Computed values

LaYAsSb [R3m], neutral As-on-Sb antisite, 28-atom cell, from the pure elements | r2SCAN | defect formation energy -0.63 eV
Al2CuNi3 [P4/mmm], neutral antisite Ni on the Cu sublattice (Ni_{Cu}), 24-atom cell, chemical potentials of the pure elements | BLYP (remark: doubtful: it includes the strain energy of another functional's geometry) | defect formation energy 0.03 eV
ordered Sn0.1875Ge0.6875Si0.125 [P3m1], neutral Ge vacancy (V_{Ge}) (site 6 of 11), 48-atom cell, chemical potentials of the pure elements | WC (remark: doubtful: it includes the strain energy of another functional's geometry) | defect formation energy 1.04 eV
CuPt6Cr [Fm-3m], neutral antisite Cr on the Cu sublattice (Cr_{Cu}), 32-atom cell, chemical potentials of the pure elements | AM05 (remark: doubtful: it includes the strain energy of another functional's geometry) | defect formation energy -0.75 eV